Computed values

With r2SCAN meta-GGA, we obtain for the half-Heusler BiPdYb(110) surface (thickness t = 11.7 Å) a mean distance to the nearest neighbour of 2.824 Å, a distance between the film's outermost nuclei of 9.626 Å and a shortest distance between two atoms of 2.747 Å.

Calculations on the tetragonal WHfO4(100) surface in I4_1md, #109 (thickness t = 10.2 Å) with DFT (PBEsol) yield a work function of 3.90 eV.

With HISS, we obtain for triclinic Sn5InO3F3Br3 in P1, #1 (dopants on nearby sites) (remark: doubtful: it includes the strain energy of another functional's geometry) an interaction energy of the pair (negative for attraction) of -0.831 eV.

Calculations on orthorhombic ordered Sr0.5Ca2.5Sn5 in Amm2, #38 with DFT-LDA yield a density of states within about 0.4 eV of the Fermi level of 0.406 states/eV per atom.

Calculations on an In-on-Ir substitution in D019 Ir3Mo (sublattice concentration 1/18) with HSE06 hybrid DFT yield a density of states within about 0.4 eV of the Fermi level of 0.501 states/eV per atom.

Calculations on Zr2S3Se in Pmn21 with r2SCAN meta-GGA yield a mean electron effective mass of 0.73 electron masses.

Calculations on the (001) surface of ZnTiO3 in P-1 (10.0 Å film) with optB86b-vdW (remark: doubtful: it includes the strain energy of another functional's geometry) yield a surface energy of 0.69 J/m².

With DFT-LDA, we obtain for NiCuAg5Zn in Pmmm (remark: doubtful: it includes the strain energy of another functional's geometry) a formation energy of 0.12 eV per atom.